With HSE06 on r2SCAN geometries, we obtain for a Zn atom (bonded to 4 O at 1.87 to 2.34 Å) in a-GaZnO (Ga:Zn = 1:5) (defect-free, quenched sample 3) (remark: such values missed their lab check; a learned potential made the glass) a ⁶⁷Zn NQCC (C_Q) of 38.5 MHz. With DFT-r2SCAN, we obtain for a Zn atom (with a share of the trapped electrons; neighbours O at 1.94, 2.00 and 2.03 Å; nearest metal Zn at 2.45 Å; 1.77 Å from the defect) at an O vacancy (charge 0; the missing O was bonded to 4 Zn; nearest metals Zn at 1.6 Å, Zn at 1.8 Å, Zn at 1.8 Å, Zn at 2.9 Å and Zn at 3.1 Å) in a-InGaZnO (In:Ga:Zn = 1:3:6) (remark: such values missed their lab check; a learned potential made the glass) a ⁶⁷Zn NQCC (C_Q) of 18.9 MHz and an EFG asymmetry parameter η of 0.12.